| crystal | space group | method | result | measured |
|---|---|---|---|---|
| α-iron | - | r2SCAN | bulk modulus B_0 180 GPa | bulk modulus = 169.8 GPa (293 K, soft) |
| marcasite-type FeP2 | Pnnm | PBE | calculated E_g^dir 0.641 eV | - |